crystal & symmetry & case & method & remark & result \\
\hline
RuCl(CO)_ad → RuCl_ad + CO_ad on I-precovered RuAl(100) (Al-term., 5.6 I_ad/nm²) & - & 1.07 nm² cell & harmonic transition-state theory on rev-vdW-DF2 & this method missed its lab check on clean surfaces' barriers; the barrier may be too high, as the path starts above the reactants' lowest state; the saddle has no imaginary mode on a rigid slab; the surface itself rearranges & log10 of the forward rate constant in s⁻¹ (200 °C) -5.1; log10 of the forward rate constant in s⁻¹ (300 °C) -1.9; log10 of the forward rate constant in s⁻¹ (400 °C) 0.3 \\
W (110), bare & - & reaction HfCl4 → HfCl3* + Cl* at a full inhibitor layer of 1,3-dimethylimidazol-2-ylidene (bound by IMe → C5H7N2* + ½ H2; 3.4 per nm²), less one molecule per cell,, 1.48 nm² cell & optB88-vdW//r2SCAN+rVV10 & not checked against measurements & transition-state energy (relative to the separated reactants) -2.20 eV; shift of the transition-state energy by the inhibitor (inhibited less uninhibited surface, each at its best site) 0.24 eV; reaction energy (from the separated reactants to the adsorbed products) -2.26 eV \\
free-standing (001) slab of tetragonal (P42/nmc) HfO$_{2}$ with 6 cation layers & - & indexed on a 3.6 × 3.6 × 5.2 Å cell, with 1 HCl taken up on each face per 25 Å² cell & r2SCAN+rVV10 & not checked against measurements; the film left that phase as it relaxed, and what it became depends on the search & excess energy per surface area (mean of both faces, relative to the crystal and free HCl at 0 K) 0.389 J/m²; energy relative to the bulk monoclinic (P21/c) phase and free HCl at 0 K 230.7 meV per cation; energy change from the bare film (per HCl taken up, negative if favorable) -2.198 eV \\
O₂Si≡Si• centre near the SiO$_{2}$/Si(110) interface & - & 1.4 Å into the amorphous SiO2 from interface 1, total charge 0, reaction: Si• + HF → Si-F + H & RPBE & one path at one site in one model; the released atom ends up bonded, not free; more than one step, with one saddle converged; not checked against measurements & forward barrier 0.07 eV; reverse barrier 1.16 eV \\
α-cristobalite SiO$_{2}$(101) surface with 4.9 single silanols/nm² & - & etch step (*O)3Si(NH2) + HF(g) + H2O(g) → (*O)3SiF + H2O(g) + NH3(g) (HF replacing NH2, with H2O as the proton's relay), 1.63 nm² cell & r2SCAN+rVV10 & - & zero-point correction to the activation barrier (from the adsorbed state) 0.02 eV; zero-point correction to the transition-state energy (relative to the separated reactants) 0.21 eV; zero-point correction to the co-adsorption energy of both molecules before reaction 0.19 eV; zero-point correction to the reaction energy (from the separated reactants to the separated products) 0.03 eV \\
otherwise Cl-covered Si(001)-2×1 & - & band of the Se-H stretch of SeH bonded to Si (one mode per cell) at the reacting site after the step H2Se(g) → SeH* + H* (at the two atoms of one dimer (bare Si and bare Si)), 2.4 nm² cell & r2SCAN+rVV10 & the product may have lower forms & harmonic wavenumber 2388 cm-1; anharmonic wavenumber (Morse estimate) 2293 cm-1; harmonic wavenumber with D in place of H 1700 cm-1 \\
amorphous InGaZnO$_{4}$ with a low mass density of 5.53 g cm⁻³ & - & H atom (of a hydroxyl; nearest O at 0.978 and 2.30 Å; its O has In at 2.13 Å (which has 4 O), In at 2.25 Å (6 O), In at 2.40 Å (6 O)) at an O vacancy holding two H (charge +2; as one H on metal and a hydroxyl; the missing O was bonded to 2 In and 2 Zn; nearest metals In at 1.9 Å, In at 2.1 Å, Zn at 2.4 Å, Zn at 3.1 Å and Ga at 3.6 Å) & HSE06 on r2SCAN geometries & such values missed their lab check, which had only other elements; a learned potential made the glass & quadrupole coupling C_Q of ²H 0.263 MHz; field-gradient asymmetry η 0.04 \\
bare (111)-oriented copper surface & - & C atom (bonded to 3 H and Si; one of 3 alike) of intact adsorbed SiMe3(OMe), coverage 1.14 per nm² & r2SCAN on r2SCAN+rVV10 geometries & the hole is probably overscreened in this small cell & Bader charge of C (with the core hole, counting its charge) -1.46 e; adsorbate's gain of Bader electrons with the core hole (which overstates the charge transfer) 0.31 \\
rock salt GaN with Mg on 8.33% of the cation sites and Si on 8.33% of the cation sites & - & stress-free, one quasi-random Ga40Mg4Si4N48 cell & r2SCAN+rVV10 & this method missed its lab check & energy relative to the wurtzite phase 764.0 meV per formula unit \\
free-standing (001) slab of tetragonal (P42/nmc) Hf$_{0.5}$Zr$_{0.5}$O$_{2}$ with 6 cation layers & - & indexed on a 3.6 × 3.6 × 5.2 Å cell, Hf and Zr in alternate planes, with 1 × (3 O replaced by 2 N) on each face per 26 Å² cell & r2SCAN+rVV10 & not checked against measurements; the film left that phase as it relaxed, and what it became depends on the search & mean bond length of N bound to 4 cations (at the surface) 2.18 Å; mean Bader charge of N bound to 4 cations (at the surface) -1.72 e; mean bond length of O bound to 2 cations (at the surface) 2.02 Å; mean Bader charge of O bound to 2 cations (at the surface) -1.29 e \\
Ni3Si & Pm-3m & Si vacancy & r2SCAN + transition-state theory with r2SCAN vibrations & this method missed its lab check on diffusion in compounds; uses lower magnetic states in which it wasn't relaxed & log10 of the defect's own diffusion coefficient in cm²/s at 300 °C -19.6 \\
bulk LaF3 & P-3c1 & etch reaction LaF3(s) + iPrOH(g) → LaF2(OiPr)(g) + HF(g) & HSE06-D3(BJ)//r2SCAN+rVV10 & only r2SCAN+rVV10 has a lab check's verdict & overall reaction energy per atom removed 4.99 eV \\
transition state 3 of the Si(SiH$_{3}$)$_{2}$(OH)-GeH$_{3}$ + HF$_{2}$⁻ reaction in water (Si–Ge scission pathway, cluster model of SiGe) & - & 3 further explicit waters, etchant at 1 mol/L, associative path; at this point: H transfer & B3LYP-D4/C-PCM & - & Si-Ge distance (bond to the leaving group) 4.159 Å; magnitude of the imaginary frequency 817 cm-1 \\
fluorinated rutile SnO$_{2}$(110) (4.7 terminal F/nm², 4.7 bridging F/nm²) after replacement of 0.8 O/nm² with 2 F each & - & 1.29 nm² cell & HSE06//r2SCAN+rVV10 & a rebuilt layer, which a real surface needn't reach; sensitive to the slab's thickness & highest occupied level of the slab's upper half (relative to vacuum) -10.28 eV; lowest unoccupied level of the slab's upper half (relative to vacuum) -7.38 eV \\
N on O's site in amorphous In-Ga-Zn oxide (In:Ga:Zn = 1:1:2) & - & at an O site originally bonded to Zn at 1.97 Å, In at 2.12 Å, In at 2.17 Å, In at 2.30 Å & DFT-r2SCAN & a learned potential made the glass; not checked against measurements, and a related check on crystals missed; one site in one model & transition level above valence band (+1/-1) 0.59 eV \\
gaseous RhH & - & name: rhodium monohydride & B2GP-PLYP-D3(BJ)//ωB97X-D3(BJ) & not checked against measurements; spin-contaminated & vertical ionization energy 8.55 eV; vertical electron affinity 0.61 eV; adiabatic electron affinity 0.62 eV; anion vertical detachment energy 0.61 eV \\
noncentrosymmetric orthorhombic Pca2₁ polymorph of Hf$_{0.5}$Zr$_{0.5}$O$_{2}$ & - & (111) film at +2% biaxial strain, one quasi-random Hf16Zr16O64 cell, uniform polarization reversal with oxygen crossing the cation planes, through Pbcm & r2SCAN+rVV10 & - & volume per cation site (at the transition state) 33.64 Å³; calculated band gap (at the transition state) 4.6 eV \\
RuCp2 adsorbed on Ru(0001) precovered with 1.9 (Cp) per nm² & - & 1.59 nm² cell & rev-vdW-DF2 & - & net Bader charge on the adsorbate -0.01 e; work function change on adsorption -0.13 eV; highest harmonic wavenumber of the adsorbate 3152 cm-1 \\
OSG network (SiCOH) of composition Si$_{22}$C$_{22}$O$_{33}$H$_{66}$ with as many CH3 groups as silicon atoms & - & reaction Si-O + HBr → Si-Br + H-O of one molecule with one Si-O bond, at one 1.64 Å bond picked for a low transition state, with the attacked Si bonded to O at 1.62, O at 1.64, O at 1.65 and C at 1.84 Å, and the leaving O to 2 Si at an angle of 127° to the bond & rev-vdW-DF2 on r2SCAN+rVV10 geometries & barely checked against measurements; the glass is a bond-switching model; probably about 0.2 eV too low, to judge by coupled cluster on molecules & transition-state energy (relative to the free gas and the empty glass) 0.69 eV; activation barrier (from the molecule's lowest state beside the bond) 1.19 eV \\
aqueous cleavage of the Si-Si bond of SiH2(OH)-SiH2CH3 (a cluster model of carbon-doped silicon) by F⁻ & - & 3 further explicit waters, etchant at 1 mol/L, associative path & ωB97M-V/C-PCM//B3LYP-D4 & this method missed its lab check; the change with temperature is unreliable & log10 of the Eyring rate per bond in s⁻¹ (80 °C, 1 mol/L of etchant) 0.4 \\
a 6-atom W cluster on monolayer 1T-HfS2 & - & unreacted with the surface & DFT-PBEsol & the same calculation in r2SCAN+rVV10 missed its lab check; rests on an intact structure that is metastable against reacting with the surface; the flat form isn't level & energy of the heaped or upright form less the flat-lying form -2.93 eV \\
CH$_{2}$C(CH)N/TaSi$_{2}$(10-12) (Si-terminated) & - & - & rev-vdW-DF2 & - & C-N bond length within the adsorbate 1.41 Å \\
gaseous HfCp(NMe2)2 & - & name: (cyclopentadienyl)bis(dimethylamido)hafnium & ωB97M-V//ωB97X-D3(BJ) & - & Hf 5d share of the orbital emptied by vertical ionization 64 %; Hf 6s share of the orbital emptied by vertical ionization 24 %; C 2p share of the orbital emptied by vertical ionization 6 %; share of the orbital emptied by vertical ionization that lies outside the free atoms' occupied shells 4 %; root-mean-square radius of the orbital emptied by vertical ionization 1.8 Å \\
the aqueous reaction H2O + In(OH)2(OIn(OH)2(H2O))(H2O) → In(OH)3(H2O) + In(OH)3(H2O) & - & undissociated molecules at 1 mol/L in pure water, no explicit solvent & PBE0-D3(BJ)/SMD//B3LYP-D4 & checked against only a few measurements & Gibbs energy of reaction at 25 °C 34.8 kJ/mol \\